Formula  Theory  Remark  Reaction energy for separately adsorbed reactants and products [eV]
N–O bond cleavage in adsorbed NO, leaving N* and O*, on RuAl(110) with mixed Al/Ru termination  RPBE//rev-vdW-DF2  not checked against measurements  -1.61